First-principles data

When a (100)-oriented surface of As2BaNbRh (I-4m2) (12.2 Å thick) is calculated with HSE06 hybrid DFT, the work function is 4.0 eV.
We ran TM on the (101) surface of YPdAs2 (P4/nmm) (11.1 Å film) and found that its work function is 4.5 eV.
When a (100)-oriented surface of PS2Sc4Si (I-4m2) (5.2 Å thick) is calculated with DFT (PBEsol), the work function is 3.7 eV.
We ran r²SCAN+SOC on a (101)-oriented surface of Ca4PSn (P4/mmm) (4.1 Å thick) and found that its work function is 2.2 eV.